Calculated properties

1. N5 Pr1 W1 Zn3 (P1, triclinic): r2SCAN density 7.19 g/cm³, energy above competing phases 65 meV/atom
2. Cr1 F7 O2 Tc2 (C2/c, monoclinic): r2SCAN+U density 4.53 g/cm³
3. P4 Pt1 Si2 (P2/m, monoclinic): r2SCAN+rVV10 density 4.67 g/cm³, energy above competing phases 47 meV/atom, cohesive energy 4.67 eV/atom
4. Hg1 K3 N5 O11 (Pnma, orthorhombic): r2SCAN+rVV10 density 3.28 g/cm³, energy above competing phases 107 meV/atom, cohesive energy 3.75 eV/atom
5. Co3 Cu1 Ni4 (P4/mmm, tetragonal): r2SCAN density 9.22 g/cm³, energy above competing phases 26 meV/atom, cohesive energy 4.58 eV/atom, states at Fermi level 0.72 per eV per atom
6. Au3 Os5 Ta24 (Im-3, cubic): r2SCAN density 17.74 g/cm³, energy above competing phases -5 meV/atom, cohesive energy 7.84 eV/atom, states at Fermi level 0.45 per eV per atom
7. Sb2F5 (C2): r2SCAN+rVV10 density 4.96 g/cm³, energy above competing phases 14 meV/atom, cohesive energy 3.81 eV/atom
8. Hf1 Pd1 Zr3 (I4mm, tetragonal): r2SCAN density 8.78 g/cm³, energy above competing phases 44 meV/atom, cohesive energy 5.77 eV/atom, states at Fermi level 0.94 per eV per atom
9. Co1 S4 Sc1 V1 (P4_122, tetragonal): r2SCAN+rVV10 density 3.60 g/cm³, energy above competing phases 50 meV/atom, cohesive energy 5.12 eV/atom, states at Fermi level 0.09 per eV per atom
10. Mo1 O4 Ta1 (Cmmm, orthorhombic): r2SCAN density 7.97 g/cm³, energy above competing phases 71 meV/atom, cohesive energy 6.68 eV/atom
11. Co1 Cu1 In2 Se5 (Pm, monoclinic): r2SCAN+rVV10 density 5.73 g/cm³, energy above competing phases 59 meV/atom, cohesive energy 3.57 eV/atom, states at Fermi level 0.39 per eV per atom
12. Al2 Ir1 O5 (C2/c, monoclinic): r2SCAN density 7.07 g/cm³, energy above competing phases 92 meV/atom, cohesive energy 5.90 eV/atom
13. Be2 Co3 V1 (P-3m1, trigonal): r2SCAN density 7.06 g/cm³, energy above competing phases 26 meV/atom, cohesive energy 4.64 eV/atom, states at Fermi level 0.25 per eV per atom
14. Co1 Sc2 Si2 (C2/m, monoclinic): r2SCAN density 4.25 g/cm³, energy above competing phases 3 meV/atom, cohesive energy 5.23 eV/atom, states at Fermi level 0.55 per eV per atom
15. Ba3 Mo1 O7 Tc1 (Cmcm, orthorhombic): r2SCAN density 6.79 g/cm³, energy above competing phases 30 meV/atom, cohesive energy 5.76 eV/atom, states at Fermi level 0.19 per eV per atom
16. Mn4 O7 (P-1, triclinic): r2SCAN+U density 4.94 g/cm³, energy above competing phases 20 meV/atom
17. As1 Ni3 Ti2 Zr1 (P4/nmm, tetragonal): r2SCAN density 7.32 g/cm³, energy above competing phases 158 meV/atom, cohesive energy 5.14 eV/atom, states at Fermi level 0.76 per eV per atom
18. HfWRu (Cmcm): r2SCAN density 14.98 g/cm³, energy above competing phases 251 meV/atom, cohesive energy 7.20 eV/atom, states at Fermi level 0.75 per eV per atom
19. Co3 Ga1 Ge2 Ti3 (P-62m, hexagonal): r2SCAN density 7.16 g/cm³, energy above competing phases 30 meV/atom, cohesive energy 4.85 eV/atom, states at Fermi level 0.20 per eV per atom
20. Ca1 N2 Ni1 (Pm, monoclinic): r2SCAN density 3.54 g/cm³, energy above competing phases 141 meV/atom, cohesive energy 4.51 eV/atom, states at Fermi level 0.25 per eV per atom
21. Au1 Cr1 Cu1 O5 (I4/mmm, tetragonal): r2SCAN+U density 5.74 g/cm³, energy above competing phases 253 meV/atom
22. MgSn18S41 (P1): r2SCAN+rVV10 density 3.88 g/cm³, energy above competing phases 49 meV/atom, cohesive energy 3.65 eV/atom
23. Ir2 Rh1 S4 (Fd-3m, cubic): r2SCAN density 8.49 g/cm³, energy above competing phases 96 meV/atom, cohesive energy 4.91 eV/atom
24. P4 Ru3 Y1 (P-1, triclinic): r2SCAN+rVV10 density 6.89 g/cm³, energy above competing phases 191 meV/atom, cohesive energy 5.61 eV/atom, states at Fermi level 0.36 per eV per atom
25. Ag1 Cu2 In3 (R-3m, rhombohedral): r2SCAN density 8.55 g/cm³, energy above competing phases 180 meV/atom, cohesive energy 2.86 eV/atom, states at Fermi level 0.33 per eV per atom
26. Ag1 Cs1 F6 (Fm-3m, cubic): r2SCAN density 2.65 g/cm³, energy above competing phases 50 meV/atom, cohesive energy 2.56 eV/atom
27. Cu2MgO4 (Imma): r2SCAN+U density 5.13 g/cm³, energy above competing phases 170 meV/atom, states at Fermi level 0.14 per eV per atom
28. As4 Ba3 Cu1 La1 (P2_1/c, monoclinic): r2SCAN density 5.34 g/cm³, energy above competing phases 52 meV/atom, cohesive energy 4.06 eV/atom
29. AuAlWO6 (P-1): r2SCAN density 7.81 g/cm³, energy above competing phases 74 meV/atom, cohesive energy 5.47 eV/atom
30. La2 Mg1 Si2 (P4/mbm, tetragonal), without spin polarization: r2SCAN density 4.67 g/cm³, cohesive energy 4.51 eV/atom, states at Fermi level 0.367 per eV per atom
31. Ca1 N3 Nb1 Sn1 (Cc, monoclinic), without spin polarization: r2SCAN density 4.21 g/cm³, cohesive energy 5.18 eV/atom
32. YAl(BO3)2 (R-3): r2SCAN density 3.98 g/cm³, energy above competing phases 17 meV/atom, cohesive energy 6.88 eV/atom